DFT results

Calculations on HfNi2Cu in No. 139 with MACE-MPA-0 (machine-learned potential) yield an elastic constant C44 of 102.9 GPa, a Poisson's ratio (Hill average) of 0.315, a longitudinal speed of sound in a polycrystal of 4.823 km/s, a transverse speed of sound in a polycrystal of 2.505 km/s and an elastic Debye temperature of 351.4 K. Calculations on GaAl2PSb2 in No. 156 with PET-OMAD-S (machine-learned potential) yield an elastic constant C44 of 25.92 GPa, a Poisson's ratio (Hill average) of 0.281, a Vickers hardness (empirical estimate) of 4.324 GPa, a longitudinal speed of sound in a polycrystal of 4.713 km/s, a transverse speed of sound in a polycrystal of 2.599 km/s and an elastic Debye temperature of 291.1 K. Calculations on CoRh7 in No. 225 with HSE06 (remark: not the ground state) yield an elastic constant C44 of 189.6 GPa, a largest spin moment on one atom of 2.515 μB, a Poisson's ratio (Hill average) of 0.256, a longitudinal speed of sound in a polycrystal of 6.230 km/s, a transverse speed of sound in a polycrystal of 3.569 km/s and an elastic Debye temperature of 496.3 K. With PET-OMAD-S (machine-learned potential), we obtain for InAl2P2Sb in P3m1 an elastic constant C44 of 26.10 GPa, a Poisson's ratio (Hill average) of 0.316, a Vickers hardness (empirical estimate) of 4.077 GPa, a longitudinal speed of sound in a polycrystal of 5.004 km/s, a transverse speed of sound in a polycrystal of 2.597 km/s and an elastic Debye temperature of 298.5 K. With PET-OMat-S+D3(BJ) (machine-learned potential), we obtain for BaZnAsI in No. 166 an elastic constant C44 of 9.34 GPa and a Poisson's ratio (Hill average) of 0.275. Calculations on NaCuC2 in No. 123 with PET-MAD-S 1.6 (machine-learned potential) yield an elastic constant C44 of 1.89 GPa and a Poisson's ratio (Hill average) of 0.302. Calculations on Cs2Rb2OAt2 in No. 139 with PET-MAD-S 1.6+D3(BJ) (machine-learned potential) yield an elastic constant C44 of 4.27 GPa and a Poisson's ratio (Hill average) of 0.254. With PBEsol, we obtain for Zr2ZnSi in No. 123 an elastic constant C44 of 74.97 GPa, a Drude plasma energy (mean over directions) of 5.152 eV, a Drude plasma energy (in the basal plane) of 5.764 eV, a Drude plasma energy (along c) of 3.631 eV, a resistivity times mean free path, ρλ (mean over directions) of 9.420 10⁻¹⁶ Ω m² and a resistivity times mean free path, ρλ (in the basal plane) of 7.380 10⁻¹⁶ Ω m². With PET-MAD-S 1.6 (machine-learned potential), we obtain for SrMgAg2In2 in P-3m1 an elastic constant C44 of 12.36 GPa, a Poisson's ratio (Hill average) of 0.325, a longitudinal speed of sound in a polycrystal of 3.383 km/s, a transverse speed of sound in a polycrystal of 1.724 km/s and an elastic Debye temperature of 197.8 K. Calculations on Rb3AuI2 in No. 139 with PET-OMat-S (machine-learned potential) yield an elastic constant C44 of 2.85 GPa, a Poisson's ratio (Hill average) of 0.267, a longitudinal speed of sound in a polycrystal of 1.934 km/s, a transverse speed of sound in a polycrystal of 1.091 km/s and an elastic Debye temperature of 97.76 K. With PET-OMat-S (machine-learned potential), we obtain for LuSc2S3 in No. 164 an elastic constant C44 of 70.03 GPa, a Poisson's ratio (Hill average) of 0.330, a longitudinal speed of sound in a polycrystal of 5.250 km/s, a transverse speed of sound in a polycrystal of 2.645 km/s and an elastic Debye temperature of 334.5 K. Calculations on Pt2AuCu in No. 99 with EAM (force field) yield an elastic constant C44 of 71.66 GPa, a Poisson's ratio (Hill average) of 0.376, a longitudinal speed of sound in a polycrystal of 3.809 km/s, a transverse speed of sound in a polycrystal of 1.696 km/s and an elastic Debye temperature of 233.3 K.